Simulation summary

- Ra2UPuO6 (space group Fm-3m, #225): r²SCAN+U magnetization M 0.00 Bohr magnetons per atom
- Cs2CaMnI6 (space group P-3m1): r²SCAN+U+rVV10 magnetization M 0.00 Bohr magnetons per atom
- AgMnS2 (space group C2/m, #12): DFT (r2SCAN) magnetization M 0.00 Bohr magnetons per atom
- Mg2MnF6 (space group P-31m): r²SCAN+U magnetization M 0.00 Bohr magnetons per atom
- V3Ni4Ga2 (space group P-3m1, #164): DFT (r2SCAN) magnetization M 0.00 Bohr magnetons per atom
- Ta6Fe5Ni (space group Immm, #71): DFT (r2SCAN) magnetization M 0.38 Bohr magnetons per atom
- Mo4CrSi3 (space group I4/mcm, #140): DFT (r2SCAN) magnetization M 0.00 Bohr magnetons per atom
- Zr5Co3 (space group P63/mcm, #193): DFT (r2SCAN) magnetization M 0.00 Bohr magnetons per atom
- Mo2Si4O7(PO4)4 (space group P-1, #2): r²SCAN+U magnetization M 0.00 Bohr magnetons per atom
- BaInVF6 (space group P3m1, #156): r²SCAN+U magnetization M 0.22 Bohr magnetons per atom
- Na3Eu(CO3)3 (space group Ama2): DFT (r2SCAN) magnetization M 0.38 Bohr magnetons per atom
- FeIr3Zn2 (space group Cmmm, #65): DFT (r2SCAN) magnetization M 0.00 Bohr magnetons per atom
- Ti3Mn5P4 (space group Pm): DFT (r2SCAN) magnetization M 0.27 Bohr magnetons per atom
- La3CoSn2 (space group Pnma, #62): DFT (r2SCAN) magnetization M 0.02 Bohr magnetons per atom
- CrFe2CoP2 (space group Pmc21, #26): DFT (r2SCAN) magnetization M 0.00 Bohr magnetons per atom
- NaCaVCl6 (space group P-31c, #163): r²SCAN+U+rVV10 magnetization M 0.22 Bohr magnetons per atom
- Li2MnBr6 (space group R-3, #148): r²SCAN+U+rVV10 magnetization M 0.33 Bohr magnetons per atom
- Yb2Cu(SO4)2(TeO3)2 (space group P-1, #2): r²SCAN+U magnetization M 0.00 Bohr magnetons per atom
- CsNpSnSe3 (space group P21/m, #11): r²SCAN+rVV10 magnetization M 0.67 Bohr magnetons per atom
- Cs2ReClF6 (space group C2/m, #12): DFT (r2SCAN) magnetization M 0.20 Bohr magnetons per atom
- KUOS2 (space group P21/m): r²SCAN+rVV10 magnetization M 0.00 Bohr magnetons per atom
- Mg14CrGa (space group P-6m2, #187): DFT (r2SCAN) magnetization M 0.00 Bohr magnetons per atom
- RhPt6Al (space group P4/mmm, #123): DFT (r2SCAN) magnetization M 0.29 Bohr magnetons per atom
- Y3Sn2 (space group P4/mbm, #127): DFT (r2SCAN) magnetization M 0.00 Bohr magnetons per atom